PBEsol run on AlCoNb4W2 in R-3m finished: average DOS within approximately ±0.2 eV of the Fermi level = 0.683 states/eV per atom, degree of spin polarisation around EF = 9.27 %, maximum site-projected spin moment = 1.115 μB
LDA run on fcc rhodium, uniaxial [111] strain of +2.4%, laterally clamped finished: average DOS within approximately ±0.2 eV of the Fermi level = 1.302 states/eV per atom, mean Fermi speed = 6.102 10⁵ m/s, energy difference ΔE with respect to the unstrained lattice = 14.23 meV per atom, uniaxial stress (tension positive) = 13.51 GPa
r2SCAN run on Au2Cu5Ni in Pmmm finished: average DOS within approximately ±0.2 eV of the Fermi level = 0.345 states/eV per atom
HSE06 run on La2PdAs2 in P63/mmc, at 1 GPa finished: average DOS within approximately ±0.2 eV of the Fermi level = 0.114 states/eV per atom
r2SCAN run on Co5Ir in P-62m finished: average DOS within approximately ±0.2 eV of the Fermi level = 0.751 states/eV per atom, degree of spin polarisation around EF = -65.19 %, maximum site-projected spin moment = 1.925 μB
PBEsol run on Ag2Au5 in R-3m finished: average DOS within approximately ±0.2 eV of the Fermi level = 0.280 states/eV per atom
r2SCAN run on BSnZr2 in R-3m finished: average DOS within approximately ±0.2 eV of the Fermi level = 0.279 states/eV per atom
WC run on La2Sb4Zn in P-4m2, at the lattice parameters of Y2ZnSb4 finished: average DOS within approximately ±0.2 eV of the Fermi level = 0.346 states/eV per atom
TPSS run on B2 rhodium aluminide in Pm-3m, (110) plane strained biaxially by +1% finished: average DOS within approximately ±0.2 eV of the Fermi level = 0.309 states/eV per atom, mean Fermi speed = 5.217 10⁵ m/s, energy difference ΔE with respect to the unstrained lattice = 3.049 meV per atom, mean in-plane stress (negative in compression) = 3.628 GPa
LDA run on Co4CrGa3 in P4/mmm finished: average DOS within approximately ±0.2 eV of the Fermi level = 0.735 states/eV per atom, degree of spin polarisation around EF = 55.35 %, polycrystalline shear modulus in the Voigt-Reuss-Hill approximation = 75.59 GPa, VRH-averaged elastic modulus E = 204.2 GPa, C11 = 276.2 GPa, C12 = 194.5 GPa
SCAN run on VMoN2 in Pmma finished: average DOS within approximately ±0.2 eV of the Fermi level = 0.483 states/eV per atom
AM05 run on Ba2CuPt3Sn4 in P-4m2, uniaxial [001] strain of +4.5%, laterally clamped finished: average DOS within approximately ±0.2 eV of the Fermi level = 0.534 states/eV per atom